First-principles data

rhombohedral MoNb4Ta2C7 in R-3m was studied in MACE-MPA-0 (machine-learned potential), where its second-order elastic constant C44 equals 218.0 GPa and its Poisson's ratio (Hill) equals 0.279. trigonal Zn4Pd2Pt3 in P-3m1 was studied in PET-MAD-S 1.6 (machine-learned potential), where its second-order elastic constant C44 equals 39.54 GPa, its Poisson's ratio (Hill) equals 0.391, its polycrystalline longitudinal sound velocity equals 3.891 km s⁻¹, its speed of sound (shear waves, polycrystal) equals 1.646 km s⁻¹ and its Debye temperature from elastic constants equals 228.4 K. Within PET-OMat-S (machine-learned potential), hexagonal Cu2PtY3Cd3 in P-62m is found to have a second-order elastic constant C44 of 36.75 GPa, a largest normal-mode wavenumber at the simulation cell's Brillouin-zone center of 159.2 cm^-1, a Poisson's ratio (Hill) of 0.343, a polycrystalline longitudinal sound velocity of 3.780 km s⁻¹, a speed of sound (shear waves, polycrystal) of 1.848 km s⁻¹ and a Debye temperature from elastic constants of 221.7 K. Within MACE-MPA-0 (machine-learned potential), tetragonal AlMn2Cr in P4/mmm is found to have a second-order elastic constant C44 of 114.3 GPa and a Poisson's ratio (Hill) of 0.206. Within PET-OMat-S (machine-learned potential), rhombohedral ZrHfAsP in R3m is found to have a second-order elastic constant C44 of 106.6 GPa, a Poisson's ratio (Hill) of 0.260, a polycrystalline longitudinal sound velocity of 5.309 km s⁻¹, a speed of sound (shear waves, polycrystal) of 3.025 km s⁻¹ and a Debye temperature from elastic constants of 373.9 K. tetragonal TlCd2AgS4 in I-42m was studied in r2SCAN, where its second-order elastic constant C44 equals 21.55 GPa, its Poisson's ratio (Hill) equals 0.384, its polycrystalline longitudinal sound velocity equals 3.772 km s⁻¹, its speed of sound (shear waves, polycrystal) equals 1.639 km s⁻¹ and its Debye temperature from elastic constants equals 187.3 K. Within EAM (force field), Ta2W3Mo4 in P-3m1 is found to have a second-order elastic constant C44 of 115.1 GPa, a Poisson's ratio (Hill) of 0.303, a polycrystalline longitudinal sound velocity of 5.309 km s⁻¹, a speed of sound (shear waves, polycrystal) of 2.823 km s⁻¹ and a Debye temperature from elastic constants of 370.9 K. Cs2WOCl5 in I4mm was studied in PET-MAD-S 1.6 (machine-learned potential), where its second-order elastic constant C44 equals 8.11 GPa, its largest normal-mode wavenumber at the simulation cell's Brillouin-zone center equals 983.6 cm^-1, its Poisson's ratio (Hill) equals 0.254, its polycrystalline longitudinal sound velocity equals 2.218 km s⁻¹, its speed of sound (shear waves, polycrystal) equals 1.274 km s⁻¹ and its Debye temperature from elastic constants equals 135.8 K. rhombohedral W2Ta2O11 in R-3m was studied in PET-OMAD-S+D3(BJ) (machine-learned potential), where its second-order elastic constant C44 equals 20.71 GPa and its Poisson's ratio (Hill) equals 0.306. Within MACE-MPA-0 (machine-learned potential), tetragonal ZnLaSi in I-4m2 is found to have a second-order elastic constant C44 of 54.61 GPa, a Poisson's ratio (Hill) of 0.206, a polycrystalline longitudinal sound velocity of 4.893 km s⁻¹, a speed of sound (shear waves, polycrystal) of 2.976 km s⁻¹ and a Debye temperature from elastic constants of 347.1 K. Within PET-MAD-S 1.6 (machine-learned potential), Zr5BN4 in I4/m is found to have a second-order elastic constant C44 of 126.5 GPa, a largest normal-mode wavenumber at the simulation cell's Brillouin-zone center of 603.2 cm^-1, a Poisson's ratio (Hill) of 0.219, a polycrystalline longitudinal sound velocity of 7.855 km s⁻¹, a speed of sound (shear waves, polycrystal) of 4.711 km s⁻¹ and a Debye temperature from elastic constants of 666.3 K. hexagonal Sn3Co2RuSc3 in P-62m was studied in PET-OMat-S (machine-learned potential), where its second-order elastic constant C44 equals 74.44 GPa, its Poisson's ratio (Hill) equals 0.288, its polycrystalline longitudinal sound velocity equals 5.103 km s⁻¹, its speed of sound (shear waves, polycrystal) equals 2.782 km s⁻¹ and its Debye temperature from elastic constants equals 351.9 K.